Computed values

vdW-DF predicts that Rb3CrF6 (space group Fm-3m) has a largest local magnetic moment (spin contribution) of 2.724 μ_B.

vdW-DF-cx predicts that monoclinic FeAuBaF6 (space group C2, #5) has a largest local magnetic moment (spin contribution) of 4.106 μ_B.